First-principles data

With DFT (r2SCAN), we obtain for cubic Os3Nb (#221) a volume of 14.9 Å³ per atom.
Calculations on RuNi3 (Pm-3m) with WC (remark: doubtful) yield a mean Fermi velocity of 2.414 10⁵ m/s.
Calculations on tetragonal CuCoBa2N (#123) with DFT (r2SCAN) yield a density of 5.977 g/cm³, a mean distance to the nearest neighbour of 2.513 Å, a lattice constant a of 5.698 Å, a lattice constant c of 3.519 Å and a mean distance from the Cu site to its 10 nearest neighbours of 3.382 Å.
Calculations on tetragonal ZnPt2Sc (#123) with vdW-DF-cx yield a formation energy of -1.01 eV per atom.
With PET-OMat-S (machine-learned potential), we obtain for tetragonal Pt2Mo2W (#107) an elastic constant C44 of 90.77 GPa, a Poisson's ratio (Hill average) of 0.353, a longitudinal speed of sound in a polycrystal of 4.799 km/s, a transverse speed of sound in a polycrystal of 2.287 km/s and an elastic Debye temperature of 305.2 K.
Calculations on orthorhombic Co2Fe3Rh2Ir (#69) with DFT-PBEsol yield a lattice constant a of 7.158 Å, a lattice constant b of 7.304 Å, a lattice constant c of 7.348 Å, a density of 11.82 g/cm³ and a mean distance to the nearest neighbour of 2.557 Å.
Calculations on rhombohedral Al2Cu4Ni (#166) ([11-20] axis strained uniaxially by +2.4%) with r2SCAN+rVV10 yield a density of states within about 0.2 eV of the Fermi level of 0.355 states/eV per atom, an energy relative to the unstrained cell of 2.116 meV/atom and a uniaxial stress, positive in tension of 2.530 GPa.
Calculations on monoclinic Ni3Co7Fe2 (#8) with SevenNet-0 (machine-learned potential) yield a shear modulus (Hill average) of 63.69 GPa, a Young's modulus (Hill average) of 168.9 GPa, a Poisson's ratio (Hill average) of 0.326, a longitudinal speed of sound in a polycrystal of 5.298 km/s, a transverse speed of sound in a polycrystal of 2.692 km/s and an elastic Debye temperature of 403.6 K.